First-principles data

| formula | case | theory | remark | nuclear quadrupole coupling constant C_Q of ⁶⁷Zn [MHz] | EFG asymmetry parameter η |
|---|---|---|---|---|---|
| amorphous InGaZnO4 of low density (4.75 g/cm³) | Zn atom (bonded to 4 O; 2.81 Å from the defect) at an O vacancy holding two H (charge +2; as one H on metal and a hydroxyl; the missing O was bonded to 1 Ga and 2 Zn; nearest metals Ga at 1.8 Å, Zn at 2.5 Å, Zn at 2.8 Å, In at 3.1 Å and Ga at 3.7 Å) | r²SCAN | such values missed their lab check; a learned potential made the glass | 25.4 | 0.59 |